Simulation summary

Al-for-Zr substitution in a monoclinic ZrO2(010) stack with TiN(001) electrodes on both sides (7-fold O-coordinated site in m-ZrO2, 10.7 Å from the electrode's outermost plane at interface 2, 9.2×10¹³ cm⁻²) was studied in r2SCAN meta-GGA (remark: one site in one model), where its charge state at the electrode's Fermi level equals -1 e, its number of Bader electrons that the electrode gains from the defect equals -0.32, its Bader charge of the Al atom equals 2.60 e and its length of the Al atom's shortest bond, to O equals 1.89 Å.

interstitial O in a TiN(001)/m-HfO2(010)/TiN(001) stack with an excess of 3.7 O per nm² (at a distance of 10.4 Å from the surface atomic plane of the electrode at interface 1, within monoclinic HfO2, areal concentration 9.4×10¹³ cm⁻²) was studied in LAK (remark: one site in one model; the defect moves or rebonds away from this site), where its charge state at the electrode's Fermi level equals -2 e, its number of Bader electrons that the electrode gains from the defect equals -0.87 and its Bader charge of the O atom equals -1.34 e.

an O vacancy in a stack of amorphous SiO2 sandwiched between Ru(0001) electrodes, with an excess of 1.1 O per nm² (in a-SiO2, 6.0 Å from the outermost atomic plane of the electrode at interface 1, coordinated by 2 Si, 10.5×10¹³ cm⁻²) was studied in LAK (remark: one site in one model), where its charge state at the electrode's Fermi level equals 0.00 e.

Within HSE06 hybrid DFT, an oxygen vacancy in an O-rich Mo(110)/m-HfO2(010)/Mo(110) stack (5.6 additional O per nm²) (4-fold Hf-coordinated site in m-HfO2, 9.4 Å from the electrode's outermost plane at interface 1, 9.4×10¹³ cm⁻²) (remark: one site in one model) is found to have a charge state at the electrode's Fermi level of 0.00 e, a number of Bader electrons that the electrode gains from the defect of 0.01 and a shortest distance across the vacancy, Hf-Hf of 3.40 Å.